First-principles data

## Sr2NiCuP2 (P-6m2), neutral P vacancy (next to 3 Cu), 24-atom cell, from the pure elements
r2SCAN+SOC results
formation energy: 3.5 eV

## In5CP4 (I4/m)
v2-sregTM results
reflectance at 589 nm: 41.62 %
refractive index at 589 nm: 4.186
extinction coefficient at 589 nm: 1.337
refractive index at 193 nm: 1.464
extinction coefficient at 193 nm: 2.248

## Fe3Ga2 (R-3m)
HSE06 results
calculated band gap: 0.0 eV

## HfSn3O8 (Immm), neutral Sn-site vacancy (V_Sn) (site 2 of 2), supercell of 24 atoms
DD-r2SCANH results
calculated gap between filled and empty levels: 2.872 eV
net spin moment of the cell: 4 μB
largest spin moment on one atom: 0.924 μB

## CaLaSi2 (Cmcm), (001) surface, slab thickness = 9.8 Å
GAM results
work function: 3.6 eV

## Ag2Cu4Al (R3m), Ni replacing Cu (Ni_Cu) (site 3 of 4), 6.25% Ni-doped
r2SCAN results
density of states within about 0.4 eV of the Fermi level: 0.291 states/eV per atom

## Na3HoCl6 (P2_1/c), (001) surface, slab thickness = 20.1 Å
PBEsol results
net magnetic moment: 0.4 μB/atom

## Sr2Pt3Al4Ge (P-4m2)
LDA (VWN) results
density of states within about 0.4 eV of the Fermi level: 0.497 states/eV per atom